Calculations on Sc₂Zn(100) (I4/mmm) (thickness t = 9.8 Å) with HISS (remark: doubtful: it includes the strain energy of another functional's geometry) yield a surface energy per unit area of 1.4 J/m2.
With SOGGA, we obtain for BiSO(100) (I4/mmm) (thickness t = 5.9 Å) a vacuum work function of 4.0 eV.